First-principles data

Within DFT-LDA, Ti2HfCN2 (No. 71) is found to have a density of states within about 0.4 eV of the Fermi level of 0.335 states/eV per atom.
Si-site Sb (site 3 of 4) in LaTi3Si4 (No. 6) (doped with 6.25% antimony) was studied in MS2, where its density of states within about 0.4 eV of the Fermi level equals 0.584 states/eV per atom.
Li6SiWS8 (No. 111) was studied in r²SCAN+D3(BJ) (remark: doubtful: the average over energy may be far from the value at the Fermi level itself, and can even change the other way), where its density of states within about 0.4 eV of the Fermi level equals 0.360 states/eV per atom.
Within DFT-LDA, a neutral Li-site vacancy in LiPdGa2 (No. 225) (supercell size: 32 atoms) is found to have a density of states within about 0.4 eV of the Fermi level of 0.248 states/eV per atom.
Within r²SCAN, Ge-site In in ordered PdGe0.5Si0.5 (No. 31) (doped with 25% indium) is found to have a density of states within about 0.4 eV of the Fermi level of 0.252 states/eV per atom.
Ti-site Mn in full-Heusler TiRu2Al (site fraction 1/8) was studied in r²SCAN (remark: doubtful), where its density of states within about 0.4 eV of the Fermi level equals 0.658 states/eV per atom and its spin polarisation near the Fermi level equals 3.21 %.
Within DFT-LDA, neutral B in an interstitial position in TiZr2N3 (No. 164) (supercell size: 24 atoms) is found to have a density of states within about 0.4 eV of the Fermi level of 0.362 states/eV per atom.
Neutral antisite Ti on the Al sublattice (next to 4 Al, 4 Co and 4 Ta) in TiTaCo3Al3 (No. 115) (supercell size: 32 atoms) was studied in GGA-PBEsol, where its density of states within about 0.4 eV of the Fermi level equals 1.023 states/eV per atom and its spin polarisation near the Fermi level equals -4.73 %.
TiTa2AlC2 (No. 156) was studied in WC, where its density of states within about 0.4 eV of the Fermi level equals 0.334 states/eV per atom.
D019 WIr3 (P63/mmc) was studied in GGA-PBEsol, where its density of states within about 0.4 eV of the Fermi level equals 0.553 states/eV per atom.
Within revPBE, Nb4SiCN2 (No. 139) is found to have a density of states within about 0.4 eV of the Fermi level of 0.553 states/eV per atom.
Within DFT-LDA, tetragonal pentatantalum trisilicide is found to have a density of states within about 0.4 eV of the Fermi level of 0.378 states/eV per atom.
Within GGA-PBEsol, C54 titanium disilicide is found to have a density of states within about 0.4 eV of the Fermi level of 0.350 states/eV per atom.
Hf substituting for Sc in ScCuSi (P31m) (1 in 9) was studied in r²SCAN+D3(BJ)-ATM, where its density of states within about 0.4 eV of the Fermi level equals 0.216 states/eV per atom.
Within r²SCAN, ordered Ba0.5Sr0.5Al3.5Ga0.5 (No. 8) is found to have a density of states within about 0.4 eV of the Fermi level of 0.251 states/eV per atom.
Within rSCAN, Si-site In in SiGe2C (No. 115) (site fraction 1/8) is found to have a density of states within about 0.4 eV of the Fermi level of 0.162 states/eV per atom.